La13Gd3O24 (C2) / r2SCAN and HSE06 (remark: signs depend on the cell's orientation) / piezoelectric constant d14 0.1 pC/N / piezoelectric constant d16 -0.1 pC/N / piezoelectric constant d21 -0.1 pC/N / piezoelectric constant d22 0.0 pC/N / piezoelectric constant d23 -0.3 pC/N / piezoelectric constant d25 0.0 pC/N
Bi2MgSe4 (R-3m), holes / r2SCAN + SOC (remark: The undoped crystal's own electrons and holes change the coefficient by 10 μV/K or more up to 10¹⁸ per cm³ at 600 K and up to 10¹⁹ at 900 K, and the second set's often at heavier doping and lower temperature too. Those values, of which some even have their sign reversed, hang on the gap, and on giving electrons and holes the same relaxation time. r2SCAN usually makes a gap too narrow. HSE06 gives these bands a gap of 0.51 eV) / S at carrier concentration 1e+18 cm⁻³ and T = 300 K 365 uV/K / S at carrier concentration 1e+19 cm⁻³ and T = 300 K 186 uV/K / S at carrier concentration 1e+20 cm⁻³ and T = 300 K 75 uV/K / S at carrier concentration 1e+21 cm⁻³ and T = 300 K 23 uV/K
Dion–Jacobson CsNdTa2O7 (P4/mmm) / DFT (r2SCAN) / shortest Ta–O distance 1.79 Å / shortest Nd–O distance 2.65 Å / shortest Cs–O distance 3.21 Å
BaIn2F8 (C2/m), 300 K / DFT (r2SCAN) / median phonon mean free path for heat conduction 11 nm / thermal-conductivity-weighted median phonon group velocity 2.6 km/s / κ-weighted median phonon relaxation time 3.8 ps
GaGeSe3 (P-31m), 300 K / r2SCAN+rVV10 / frequency at which the normalised accumulated lattice thermal conductivity reaches 50% 31 cm-1 / frequency at which the normalised accumulated lattice thermal conductivity reaches 90% 85 cm-1
PrBi2O4Br (P4/mmm), 300 K / DFT (r2SCAN) / median phonon mean free path for heat conduction 30 nm / thermal-conductivity-weighted median phonon group velocity 2.1 km/s / κ-weighted median phonon relaxation time 15 ps
δ-AuSn (P6_3/mmc), inner-shell 4f7/2 electrons of Au atoms / hybrid DFT (HSE06) / core-electron binding energy (CEBE) measured from the Fermi level 83.84 eV
beta-tellurium(IV) oxide (Pbca) / r2SCAN+rVV10 / mean vibrational wavenumber of the Te sublattice 177 cm-1 / mean vibrational wavenumber of the O sublattice 434 cm-1
monoclinic Sr2ScSbO6, 300 K / DFT (r2SCAN) / third- to second-order force ratio F3/F2 in percent at classical thermal displacements 14 / four-phonon percentage of the total scattering rate of heat-carrying phonons 13 / percentage of κ_lat carried by phonon coherences 15
LiScP2O7 (P21), at 300 K / DFT (r2SCAN) / κL along a in a single 100 nm grain 2.6 W/mK / lattice thermal conductivity κL of an individual 100 nm crystallite along the b axis 2.4 W/mK / κL ∥ c (within one 100 nm grain) 2.5 W/mK
Ca5As3F (I4/mcm) / DFT (r2SCAN) / optical permittivity ε_opt 7.87 / ionic dielectric constant 17.3 / index of refraction (n) 2.81 / optical anisotropy Δn 0.148 / normal-incidence reflectivity from ε∞ 0.225 / αe 35.7 Å³ per formula unit
CuSc5S8 (F-43m) / DFT (r2SCAN) / Raman shift of the strongest line 361 cm-1 / area percentage of the strongest Raman peak 24 / scattering efficiency per unit path length and solid angle of the strongest Raman peak 1900 ×10⁻⁹ per cm per sr / Raman efficiency summed over all modes 8100 ×10⁻⁹ per cm per sr / orientationally averaged clamped-ion permittivity 7.31
Ba2CaTe3 (P-3m1), 600 K / r2SCAN+rVV10 / lattice thermal conductivity 1.8 W/mK / isotopically pure lattice thermal conductivity 1.9 W/mK / lattice thermal conductivity κL for 100 nm grains 1.5 W/mK / phonon thermal diffusivity Dph 1.8 mm²/s / volumetric specific heat at constant volume 1.05 MJ/(m³ K) / anharmonic linewidth/frequency (heat-capacity-weighted, %) 3.4
Ca5Sn2P6 (Pbam), 600 K / DFT (r2SCAN) / κL along a in a single 100 nm grain 0.92 W/mK / lattice thermal conductivity κL of an individual 100 nm crystallite along the b axis 0.77 W/mK / κL ∥ c (within one 100 nm grain) 1.5 W/mK
defect chalcopyrite cadmium aluminum sulfide (I-4) / hybrid DFT (HSE06) / optical permittivity ε_opt 4.55 / index of refraction (n) 2.13 / optical anisotropy Δn 0.026 / normal-incidence reflectivity from ε∞ 0.131 / αe 20.6 Å³ per formula unit
MgGeTeO6 (P-31c), 600 K / DFT (r2SCAN) / frequency at which the normalised accumulated lattice thermal conductivity reaches 50% 98 cm-1 / frequency at which the normalised accumulated lattice thermal conductivity reaches 90% 274 cm-1